Computed values

## α-cristobalite SiO2(101) with 4.9 single silanols per nm², C atom (in a molecule with no bond to the surface; bonded to H and 2 C; one of 5 alike) of intact adsorbed aniline, coverage 0.61 per nm²
HSE06 ΔSCF on r2SCAN+rVV10 geometries results
remark: not checked against measurements
core-level C 1s binding-energy shift relative to C bonded to H and 2 C in gaseous aniline, a mean over 5 such atoms: 0.32 eV

## SiO₂ layer on the 4H-SiC(1-100) surface, C atom (bonded to 4 Si at 1.84 to 1.91 Å; 3.2 Å from the defect's centre; 1.9 Å into the 4H-SiC from the interface) at a C vacancy (charge -2; 3.7 Å into the 4H-SiC from the interface) in a stack
PBEsol ΔSCF on HSE06 geometries results
remark: atoms' shifts narrowly missed their lab check; one small model of the interface
C 1s core-level shift relative to the mean binding energy inside defect-free 4H-SiC: -0.90 eV
initial-state component of the C 1s binding-energy shift, referenced to the average peak position inside pristine 4H-SiC: -0.96 eV
core-hole relaxation contribution to the C 1s chemical shift vs. the defect-free 4H-SiC interior average: 0.06 eV

## hydroxylated monoclinic HfO₂(-111) surface (2.3 terminal OH/nm², 2.3 bridging OH/nm²), C atom (in C4H13HfN2O; bonded to 3 H and N; one of 4 alike) of the adsorbed product of the step O-Hf(NMe2)3* + H2O → O-Hf(NMe2)2(OH)* + HNMe2 (earlier: Hf(NMe2)4 binds at O-H and loses NMe2 as HNMe2), adsorbate coverage of 0.76 per nm²
PBEsol ΔSCF on r2SCAN+rVV10 geometries results
remark: not checked against measurements; the product may have lower forms
carbon 1s core-electron binding-energy shift relative to C bonded to 3 H and N in gaseous Hf(NMe2)4, averaged over 8 such atoms: -0.67 eV

## bare monoclinic ZrO2(-111), C atom (in C12H10Co2O6; bonded to 3 C and Co) of reacted dicobalt hexacarbonyl tert-butylacetylene (rearranged), coverage 0.75 per nm²
HSE06 ΔSCF on r2SCAN+rVV10 geometries results
remark: not checked against measurements; other products may be lower
core-level C 1s binding-energy shift (relative to C bonded to 2 C and 2 Co in gaseous CCTBA): -0.03 eV

## Ir(111), with a quarter layer of O in fcc hollows (2×2), C atom (in C10H28N5Ta; bonded to 3 H and N; one of 9 alike) of reacted Ta(NMe2)5 (split into C10H28N5Ta (on Ir and O) and 2 × H (on Ir)), coverage 0.98 per nm²
RPBE ΔSCF on r2SCAN+rVV10 geometries results
remark: not checked against measurements; other products may be lower
C 1s binding energy plus the adsorbate-free surface's work function, minus the 1s binding energy of C bonded to 3 H and N in gas-phase Ta(NMe2)5: 0.52 eV

## bare Si(100) slab with p(2×2) dimer buckling, C atom (bonded to H and 2 C, and to Si of the surface; one of 2 alike) of intact adsorbed benzotriazole, adsorbate coverage of 0.85 per nm²
PBEsol ΔSCF on r2SCAN+rVV10 geometries results
remark: not checked against measurements
core-level C 1s binding-energy shift (relative to C bonded to H and 2 C in gaseous benzotriazole, a mean over 2 such atoms): -0.67 eV

## pristine am-Al₂O₃ surface, C atom (bonded to 3 H and Ga; one of 2 alike) of intact adsorbed GaMe3, adsorbate coverage of 0.90 per nm²
HSE06 ΔSCF on r2SCAN+rVV10 geometries results
remark: not checked against measurements; one small patch, and a learned potential made the glass; partly dissociated, with a bond stretched by over 18%; at best metastable, as a reacted form is lower
shift in carbon 1s binding energy from that of carbon bonded to 3 H and Ga in trimethylgallium vapour: 0.12 eV

## bare Ru(0001), C atom (bonded to 3 H and Pt; one of 3 alike) of intact adsorbed Pt(MeCp)Me3, coverage 0.99 per nm²
r2SCAN ΔSCF on r2SCAN+rVV10 geometries results
remark: not checked against measurements; partly dissociated, with a bond stretched by over 18%; at best metastable, as a reacted form is lower
C 1s XPS chemical shift vs. C bonded to 3 H and Pt in gas-phase (MeCp)PtMe3 (adsorbate-free surface work function added): -0.97 eV
initial-state part of the C 1s shift (relative to C bonded to 3 H and Pt in gaseous Pt(MeCp)Me3, after adding the adsorbate-free surface's work function): 1.45 eV
final-state (screening) part of the C 1s shift (relative to C bonded to 3 H and Pt in gaseous Pt(MeCp)Me3, after adding the adsorbate-free surface's work function): -2.42 eV